Task: estimate the r²SCAN result for SrAl₂TiO₆ (space group I4̄2m, #121).
Answer: V/N 9.9 Å³ per atom

Task: estimate the LDA result for LiCo₄Au₂Cd (space group Pmmm, #47).
Answer: V/N 13.2 Å³ per atom

Task: estimate the PBEsol result for HfTiCN (space group R3m, #160).
Answer: V/N 10.7 Å³ per atom

Task: estimate the r2SCAN+D3(BJ) result for ordered Cd₀.₅Zn₀.₅SnO₂ (space group Pmm2, #25) (at 6 GPa).
Answer: DOS near EF (about ±0.2 eV) 0.105 states/eV per atom

Task: estimate the PBE+U result for BaV₂O₅ (space group C2, #5).
Answer: net magnetic moment μ 0.00 Bohr magnetons per atom

Q: What does MACE-MPA-0 (machine-learned potential) give for rock-salt InN (space group Fm-3m)?
A: The formation energy from the elements is 0.25 eV atom⁻¹.
As measured, InN (P63mc) has a formation enthalpy of -4.8 kcal/mol (298 K).

Q: What does PBEsol give for ScYO₃ (space group R3̄c, #167) (remark: doubtful)?
A: The formation energy from the elements is -3.40 eV atom⁻¹.

Task: estimate the r²SCAN result for Ti₂MoCN₂ (space group P3̄m1, #164) (+0.8% uniaxial deformation along [11̄00]).
Answer: calculated VBM–CBM gap 0.00 eV

Task: estimate the PET-MAD-S 1.6 (machine-learned potential) result for Ba2SnTiO6 (space group Fm-3m) (-2% uniaxial strain along [110]).
Answer: strain energy per atom 4.696 meV atom⁻¹ and σ_uniaxial (tensile > 0) -5.656 GPa

Task: estimate the optB88-vdW result for GeSi4C5 (space group R3m) (remark: doubtful: it includes the strain energy of another functional's geometry).
Answer: formation energy from the elements -0.15 eV atom⁻¹

Q: What does PET-OMAD-S (machine-learned potential) give for ordered Mg₀.₇₅Cd₀.₂₅O (space group Pm3̄m, #221) (biaxial ε∥ = -1%, (001) plane)?
A: The V/N is 10.5 Å³ per atom.

Q: What does PET-MAD-S 1.6 (machine-learned potential) give for Ga₂AsCl (space group Pmn2₁, #31) (biaxial ε∥ = +2%, (001) plane)?
A: The lowest zone-center optical phonon frequency (negative if imaginary) is 44.38 1/cm.

Q: What does MS2 give for TiTaNbCo₉ (space group P4mm, #99) (biaxial ε∥ = +2%, (001) plane)?
A: The DOS near EF (about ±0.4 eV) is 0.652 states/eV per atom, the strain energy per atom is 11.89 meV atom⁻¹ and the ⟨σ∥⟩ (tension positive) is 8.014 GPa.

Task: estimate the TPSS result for TaPO (space group P21/c) (remark: doubtful: it includes the strain energy of another functional's geometry).
Answer: formation energy from the elements -1.36 eV atom⁻¹

Q: What does PW91 give for TlAlPAs (space group Pmm2, #25)?
A: The V/N is 25.8 Å³ per atom.

Q: What does r²SCAN give for TiWO₅ (space group Pmn2₁, #31) (at 10 GPa)?
A: The lattice constant a is 3.728 angstrom, the b is 3.801 angstrom, the lattice parameter c is 12.28 angstrom, the density is 5.949 g/cm³, the mean nearest-neighbour distance is 1.788 angstrom and the smallest first-neighbour distance of titanium is 1.696 angstrom.